First-principles data

| Formula | Symmetry | System | Theory | Theoretical electronic band gap [eV] |
|---|---|---|---|---|
| K2SeI4 | I4/mmm | +1.12% shear strain between [001] and [110] | r2SCAN+SOC | 1.6 |
| Cd4BeTe5 | R3m | -1% uniaxial strain along [0001] | HISS+SOC | 1.8 |